Calculated properties

PBEsol+DMFT gives a S-for-N substitution in FeCo2PdN (space group P2/m) (substitution level 1/6) a max. long-lived d moment (PM state) of 2.365 Bohr magnetons and a largest unscreened (instantaneous) d-shell local moment of 2.669 Bohr magnetons.

PBEsol predicts that P substituting for S in a sheet of CoTeS (1 in 12) (remark: doubtful) has a substitution energy E_sub of 0.5 eV.

r²SCAN gives the (001) surface of Ti2Fe (space group I4/mmm) (9.4 Å film) (remark: doubtful) a net magnetization of 0.0 μ_B/atom.

HSE06 predicts that the (010) facet of Cs2Cd2SnTe4 (space group C2/m) (film thickness 7.0 Å) has an ionization potential of 3.3 eV.

TM gives a neutral Hf-on-Ti antisite defect (next to 4 C and 2 N) in TiHfCN (space group Pmm2) (supercell size: 32 atoms) a N(E) within ~0.4 eV of E_F of 0.272 states/eV per atom.

HSEsol gives the (10-11) facet of Co2Cu2Al (space group R-3m) (film thickness 6.6 Å) a N(E) within ~0.2 eV of E_F of 0.240 states/eV per atom, a spin polarization P close to the Fermi level of 8.36 % and a largest atomic spin magnetic moment of 1.934 Bohr magnetons.

r²SCAN+rVV10 predicts that Co substituting for Pd (next to 12 Pd) in CaPd7 (space group Fm-3m) (1 in 28) (remark: doubtful) has a spin polarization P close to the Fermi level of -22.45 % and a total spin magnetic moment of the cell of 7.322 Bohr magnetons.

SevenNet-0+D3(BJ) (machine-learned potential) predicts that a neutral Zr-on-Hf antisite defect (site 3 of 3) in Hf3ZrS6Se2 (space group P3m1) (36-atom simulation cell, with respect to the elemental phases) has an E_form of 0.2 eV.